First-principles data

DFT (r2SCAN) gives a (100) slab of Fe2RhAu in I4/mmm, tetragonal (3.8 Å film) (remark: doubtful: this method may have relaxed the cell to another structure than the given one) a DOS near E_F (about ±0.2 eV) of 0.613 states/eV per atom, a spin polarization P close to the Fermi level of -53.29 % and a maximum site-projected spin moment of 3.404 Bohr magnetons. DFT-PBEsol predicts that the (110) surface of Au3In2Bi2 in C2/m (8.1 Å film) (remark: doubtful: the cells may differ in a second way, such as a distortion that only some of them made, so their differences needn't come from the stated change) has a workfunction of 4.2 eV. DFT (LDA) gives InAs in P42/mnm an enthalpy of formation of -0.1 eV atom⁻¹. In the lab, InAs (F-43m) shows a formation enthalpy of -58.6 kJ/mol, or -0.304 eV/atom (298 K). DFT-PBEsol gives Zr5Ru in P4/mmm a DOS near E_F (about ±0.2 eV) of 1.019 states/eV per atom, a G_VRH of 49.85 GPa, a Hill-averaged Young's modulus of 130.9 GPa, an elastic modulus C11 of 212.8 GPa, an elastic modulus C12 of 72.86 GPa and an elastic modulus C13 of 87.38 GPa. hybrid DFT (HSE06) gives an Ir-on-Ni substitution in BaNiO2 in Cmcm, orthorhombic (1 in 8) a length of lattice vector a of 5.752 angstrom, a b-axis lattice constant of 9.161 angstrom, a c of 4.846 angstrom, a doped-site bond distance d_avg, averaged over the 4 nearest neighbours of 2.032 angstrom and a relative variation of the volume per atom of 1.347 %. hybrid DFT (HSE06) predicts that neutral In on the Au site in Au3In in Pm-3m, cubic (32-atom cell) (remark: doubtful) has a DOS near E_F (about ±0.4 eV) of 0.289 states/eV per atom. MACE-MPA-0 (machine-learned potential) predicts that a neutral missing La atom in LaAg5 in F-43m, cubic (24-atom cell, La-rich) has an E_form of 2.6 eV. rMS-RPBEl predicts that a Bi-on-Sc substitution in CrB-type scandium monosilicide (12.5% Bi) has a DOS near E_F (about ±0.4 eV) of 0.481 states/eV per atom. hybrid DFT (HSE06) predicts that a Tl-on-Hg substitution (site 1 of 3) in CdHg6SeTe6 in Imm2, orthorhombic (1 in 12) has a theoretical energy gap between occupied and unoccupied states of 0.000 eV. DFT-PBEsol predicts that a (101) slab of MnAu4Ag in P4/mmm, tetragonal (9.4 Å film) (remark: not the ground state) has a magnetic moment per atom of 0.7 μB/atom. DFT (r2SCAN) predicts that a sheet of NbSn3S8 in C2/m (2 layers) (remark: doubtful: the cells may differ in a second way, such as a distortion that only some of them made, so their differences needn't come from the stated change) has a DOS near E_F (about ±0.2 eV) of 0.177 states/eV per atom. rSCAN gives YInSe3 in P3m1, trigonal a conduction-band effective mass of 0.19 m₀.